First-principles data

Task: estimate the r²SCAN+rVV10 result for an In atom (in C2H6In; bonded to 2 C, and to 2 O of the surface) of the adsorbed product of the step O-H* + InMe3 → O-InMe2* + CH4 on OH-terminated bixbyite Y2O3(111) with a bridging OH density of 3.1 nm⁻² (surface coverage 0.52 nm⁻²) (remark: the product may have lower forms).
Answer: shortest In-C bond distance 2.17 Å, max. In-C bond distance 2.18 Å, smallest r(In–O) to a substrate atom 2.21 Å, longest adsorbate–surface In–O bond 2.23 Å and z − z(top heavy atom of the adsorbate-free surface) 1.3 Å